DFT results

* ZrTi3N4 (space group Cmmm, no. 65): DFT (r2SCAN) colour CIELAB (L*) 89, colour CIELAB (a*) -6, colour CIELAB (b*) 49, colour CIELAB (C*) 49